compound & space group & system & functional & total energy per atom referenced to zero strain [meV atom⁻¹] & longitudinal stress in uniaxial tension (+) or compression (−) [GPa] \\
\hline
ordered PtGe$_{0.125}$Si$_{0.875}$ & Pm & -1% [001] uniaxial strain & SevenNet-l3i5 (machine-learned potential) & 0.546 & -1.113 \\